DFT results

## bixbyite In2O3, Cu diffusing interstitially, q = +1
r2SCAN results
remark: this method missed its lab check
migration energy barrier for 3D percolation: 0.41 eV

## FeSi-type RhSn, V_Rh^{0} defect, Rh-rich
r2SCAN results
formation energy E_f: 0.95 eV

## orthorhombic ordered SnTe0.75Se0.25(110) slab (Cmmm), outermost layer half a plane of Sn, subsurface TeSe and, on the other side, outermost layer half a plane of Sn, subsurface 2 Te
r2SCAN+rVV10 results
average surface energy: 0.40 J/m²
isotropic part of the mean tensile surface stress: 0.3 N/m

## α-quartz GeO2 (P3121), S_O defect, in the growth that favours it most
r2SCAN with HSE06 band edges results
remark: further charges may be stable
formation energy at the VBM for charge state +4: -4.79 eV
formation energy at the VBM for charge state +3: -3.57 eV
formation energy at the VBM for charge state +2: -2.18 eV
formation energy at the VBM for charge state +1: -0.90 eV
formation energy at the VBM for charge state 0: 0.80 eV

## cubic Sc3In (Pm-3m), V_Sc^{0} defect, Sc-rich
r2SCAN results
formation energy E_f: 1.61 eV

## B1 MgO, nearest-neighbor B_Mg–F_O pair
HSE06 results
remark: B_Mg–F_O can rearrange into a lower defect; shallow levels aren't counted
highest stable q: 2 e
lowest stable net charge: -1 e

## orthorhombic Zr5Pd9P7(102) slab (Amm2), outermost layer PdP, subsurface 2 P
r2SCAN results
work function Φ: 4.21 eV

## rhombohedral Ba2LaSbO6(11-20) slab (R-3), outermost layer half a plane of O, subsurface O, from the bulk band edges
HSE06 results
conduction band minimum below the vacuum level: 0.83 eV

## tetragonal MoCo3Al2(100) slab (P4/mmm), outermost layer half a plane of Co, subsurface MoAl2
r2SCAN results
average surface energy: 3.10 J/m²
isotropic part of the mean tensile surface stress: 2.2 N/m

## Sr2CaZn (P4/mmm), neutral Sr vacancy, Sr-rich
r2SCAN results
formation energy without structural relaxation: 1.79 eV

## MgCdTe2 (P-4m2), (100) surface, ending in MgTe over CdTe and, on the other side, ending in CdTe over MgTe
r2SCAN+rVV10 results
average surface energy: 0.42 J/m²
isotropic part of the mean tensile surface stress: 0.2 N/m

## tetragonal CuMg2AlSe4(101) slab (I-42m), outermost layer half a plane of Cu, subsurface Se, from the bulk band edges
HSE06 results
VBM depth below vacuum: 6.12 eV

## triclinic PtSi3P2(20-3) slab (P1), outermost layer 0.5 Si (out of PtSi2P), subsurface SiP, from the bulk band edges
r2SCAN results
conduction band minimum below the vacuum level: 4.45 eV

## zincblende GaAs, Mg diffusing interstitially, q = +2
RPA+ on HSE06's orbitals results
migration energy barrier for 3D percolation: 0.86 eV

## tetragonal LiGeBO4 (I-4), Sb_Ge defect
r2SCAN with HSE06 band edges results
remark: further charges may be stable
(+/−) transition level above the valence band: 3.94 eV
(+/−) transition level below the conduction band: 2.85 eV

## o-HfO2 (Pca21), B_Hf defect
HSE06 results
remark: further charges may be stable
(3+/+) transition level above the valence band: 0.77 eV
(3+/+) transition level below the conduction band: 5.31 eV
(+/−) transition level above the valence band: 1.22 eV
(+/−) transition level below the conduction band: 4.86 eV